Calculated properties

RbBeI3 (space group C2/m) / DFT-PBEsol / electron effective mass m*: 0.29 m₀
Mg2HgZn2Te5 (space group Imm2) / DFT-r2SCAN / electron effective mass m*: 0.14 m₀
InAt₃ (space group C2/m), sheet, 2 layers thick / MS-B86bl (remark: doubtful) / electron effective mass m*: 1.03 m₀
MgGeO₃ (space group P2₁/m) / r2SCAN+D3(BJ) / electron effective mass m*: 0.38 m₀
α-NaN₃ / DFT-PBEsol / electron effective mass m*: 1.09 m₀
Cs2AsP2 (space group C2/m) / PBEsol+D3(BJ) / electron effective mass m*: 0.49 m₀
SnF3 (space group Fm-3m) / DFT-r2SCAN / electron effective mass m*: 0.50 m₀
ZnPb₃STe₃ (space group Amm2) / DFT-HSE06 / electron effective mass m*: 0.22 m₀
GeO (space group Imm2) / DFT (LDA) / electron effective mass m*: 0.82 m₀
Mg₂SbAsTe₄Br₂ (space group Cm) / AM05 (remark: doubtful) / electron effective mass m*: 0.24 m₀
La₂RbCsO₄ (space group P6̄m2) / DFT-PBEsol / electron effective mass m*: 0.63 m₀
CsInVCl6 (space group P312) / DFT (LDA) (remark: not the ground state) / electron effective mass m*: 0.80 m₀
CdZnLi₄Ge₂S₈ (space group Amm2) / DFT-r2SCAN / electron effective mass m*: 0.32 m₀
InCdCsP₂ (space group C2/m) / DFT-PBEsol / electron effective mass m*: 0.16 m₀
TaGaOCl4 (space group C2), sheet, 3 layers / DFT-PBEsol / electron effective mass m*: 0.66 m₀
ordered Cd₀.₅Zn₀.₅S (space group Cm) / DFT-r2SCAN / electron effective mass m*: 0.18 m₀
Sn₂HfS₄Se₂ (space group C2/m), sheet, layer number N = 1 / HSE06+D3(BJ) (remark: doubtful: the result may have an error that comes from the set-up or the analysis) / electron effective mass m*: 0.98 m₀
ZrHf₃S₂Se₆ (space group Pm), sheet, 2 layers thick / TPSS (remark: doubtful) / electron effective mass m*: 0.39 m₀
Ga₂BN₂P (space group Imm2) / MVS / electron effective mass m*: 0.34 m₀
Ca2MgS3 (space group Immm) / DFT (LDA) (remark: doubtful) / electron effective mass m*: 0.43 m₀
Al₂Ga₂Te₃Se₃ (space group P1) / DFT-r2SCAN / electron effective mass m*: 0.25 m₀
TlBeBr₃ (space group C2/m) / DFT-PBEsol / electron effective mass m*: 0.49 m₀
CdHg2Zn2Te5 (space group C2) / DFT-r2SCAN / electron effective mass m*: 0.05 m₀
MgAsP (space group Pna21) / GLLB-SC / electron effective mass m*: 0.51 m₀